DFT results

1T-Sc2CCl2; RPA@r2SCAN (remark: doubtful: it includes the strain energy of another functional's geometry); E_f: -1.79 eV/atom
Sr2AgAuO4 [C2/m]; GGA-PBEsol; B0: 92 GPa
Sc3AsS3 [P2_1/m]; GGA-PBEsol; lowest q = 0 optical phonon frequency ν_opt (minus sign if imaginary): 59.93 cm^-1
CsErO2 [R-3m]; MACE-MPA-0 (machine-learned potential); G_VRH: 46.27 GPa; Hill-averaged Young's modulus: 116.4 GPa; C11: 182.0 GPa; C12: 53.81 GPa; C13: 31.02 GPa; C33: 137.5 GPa